First-principles data

## Ti4N [Cmmm]
r2SCAN meta-GGA results
remark: elastically unstable
density: 4.68 g/cm^3